Calculations on As on Si's site next to Zn on Si's site in diamond cubic Si (space group Fd-3m) (charge +1, spin 1, about C3v symmetry, nucleus: Si with 4 Si at 2.35 to 2.37 Å, 3.86 Å from the atom with the most spin, mean of 6 alike) with PBEsol on HSE06 geometries (remark: the ground state is unsure; probably depends on the cell's size) yield a net spin on the atom (in its Voronoi cell) of 0.032 electrons.
With PBEsol on HSE06 geometries, we obtain for the vacancy–O complex (V_Si–O_C) in 4H-silicon carbide (4H polytype, charge +1, spin 3/2, on the hexagonal site of C and the quasi-cubic site of Si, about Cs symmetry, nucleus: Si with 4 C at 1.84 to 1.89 Å, 1.84 Å from the atom with the most spin, mean of 3 alike) (remark: a state with opposed spins is lower; not HSE06's ground state) a net spin on the atom (in its Voronoi cell) of 0.013 electrons.